DFT results

| compound | space group | system | theory | result |
|---|---|---|---|---|
| BiSbSeTe$_2$ | - | sheet, uniaxially strained in-plane by +3.2%, normal to a shortest lattice vector | DFT (PBEsol) | m$_h$* (harmonic average over directions) 0.473 m_e |
| B2 RuAl | Pm-3m | - | LDA+SOC | density of electronic states g(E) within roughly 0.2 eV on either side of the Fermi level 0.794 states/eV per atom; ⟨v$_F$⟩ 5.451 10⁵ m/s |